orthorhombic Ca2In in Pnma / G0W0 from r2SCAN / G0W0 electron lifetime at 2 eV: 5.4 fs / G0W0 electron inelastic mean free path at 2 eV: 1.0 nm / G0W0 electron inelastic mean free path at 5 eV: 0.2 nm / hot-hole lifetime at 2 eV (G0W0): 1.5 fs / G0W0 hole inelastic mean free path at 2 eV: 0.6 nm